Simulation summary

Q: What does PBE+D3(BJ) give for As substituting for Se (site 1 of 3) in Mo2SSe3 [Pmn21] (1 in 12)?
A: The lattice constant a is 3.253 Å, the lattice constant b is 5.632 Å, the lattice constant c is 12.33 Å, the mean distance from the doped site to its 3 nearest neighbours is 2.523 Å and the change in volume per atom is -1.283 %.

Task: estimate the PBEsol result for the (11-20) face of scandium monophosphide (ScP) [P63/mmc] (7.4 Å thick film).
Answer: density of states within about 0.2 eV of the Fermi level 0.104 states/eV per atom

Task: estimate the PBE result for a film with its surfaces parallel to the (10-10) planes of hafnium monosilicide (HfSi) (t ≈ 13 Å, outermost Si atoms replaced with Pt).
Answer: density of states within about 0.2 eV of the Fermi level 0.531 states/eV per atom

Q: What does MACE-MPA-0 (machine-learned potential) give for W at the Ti position (next to 2 C and 4 N) in Ti5CN4 [I4/m] (substituted fraction x = 1/15)?
A: The substitution energy is 2.40 eV.

Q: What does PBE give for a neutral O vacancy (next to 1 Al and 1 Sb) in Ba2AlSbO6 [P4/mmm] (30-atom cell)?
A: The mean outward shift of the defect site's first shell of neighbours is 0.094 Å and the largest shift of a host atom is 0.267 Å.

Q: What does PBEsol give for the (100) surface of Pt4Pd [C2/m] (8.0 Å film)?
A: The work function is 5.62 eV.

Task: estimate the r2SCAN+rVV10 result for AlBNSb [R3m].
Answer: density of states within about 0.4 eV of the Fermi level 0.127 states/eV per atom

Q: What does PBE+D3(BJ) give for a sheet of HfSSe [C2/m] (3 layers) (remark: doubtful)?
A: The electron effective mass is 0.33 electron masses.

Q: What does PBEsol give for CsRbCl2 (110) [P4/mmm] (6.7 Å thick film)?
A: The mean distance to the nearest neighbour is 3.275 Å, the distance between the film's outermost nuclei is 3.505 Å and the shortest distance between two atoms is 3.183 Å.

Q: What does r²SCAN give for the (001) face of clinocervantite (antimony dioxide) (9.1 Å thick film)?
A: The surface energy is 1.77 J/m².

Q: What does r2SCAN+rVV10 give for HfZrTi6N8 [P2/m]?
A: The density of states within about 0.4 eV of the Fermi level is 0.389 states/eV per atom.

Task: estimate the PBEsol result for α-moly disilicide (001) [I4/mmm] (15.6 Å thick film).
Answer: surface energy 2.62 J/m²

Q: What does PBEsol give for InGa2P3 [Cmc21]?
A: The volume is 21.7 Å³ per atom.

Q: What does rSCAN give for LiAgF2 (100) [Pmn21] (9.4 Å thick film)?
A: The electron affinity is 4.76 eV.

Task: estimate the PBE+rVV10L result for Mn at the vanadium position in hexagonal vanadium diboride (substituted fraction x = 1/8).
Answer: density of states within about 0.4 eV of the Fermi level 0.445 states/eV per atom, spin polarisation near the Fermi level 7.00 %, net spin moment of the cell 1.995 μB and largest spin moment on one atom 1.965 μB

Task: estimate the PBEsol result for NaLaZn2Cd2P4 [Pm].
Answer: density 5.110 g/cm³, mean distance to the nearest neighbour 2.579 Å, lattice constant a 7.020 Å, lattice constant b 4.157 Å, lattice constant c 7.141 Å and β of the conventional cell 90.49 °

Task: estimate the PET-OMat-S (machine-learned potential) result for Al5P2As3 [I-4m2] (remark: without LO-TO splitting).
Answer: highest zone-center phonon 444 cm⁻¹

Task: estimate the PET-OMat-S (machine-learned potential) result for the (010) surface of AgBiO2 [C2/m] (5.3 Å film).
Answer: surface energy 0.42 J/m²

Task: estimate the PBE+D3(BJ) result for an ultrathin sheet of hafnium(IV) telluride (HfTe2) [P-3m1] (5-layer stack).
Answer: work function 4.74 eV

Q: What does PBE give for Li2ScAg2 (110) [C2/m] (6.9 Å thick film)?
A: The work function is 2.86 eV.

Task: estimate the r²SCAN result for Ge at the P position in BaCuP [P63/mmc] (substituted fraction x = 1/8).
Answer: density of states within about 0.4 eV of the Fermi level 0.218 states/eV per atom

Task: estimate the LDA result for Ag at the Ge position in GeFe2O4 [Fd-3m] (substituted fraction x = 1/4).
Answer: density of states within about 0.4 eV of the Fermi level 0.612 states/eV per atom, spin polarisation near the Fermi level -54.46 %, net spin moment of the cell 34.15 μB and largest spin moment on one atom 3.726 μB

Q: What does PBE give for orthorhombic manganese monophosphide (100) (10.4 Å thick film)?
A: The mean distance to the nearest neighbour is 2.288 Å, the distance between the film's outermost nuclei is 9.851 Å and the shortest distance between two atoms is 2.276 Å.

Q: What does PBEsol give for the (11-20) surface of Ga2AlBAs4 [P3m1] (3.8 Å film)?
A: The surface energy is 0.46 J/m².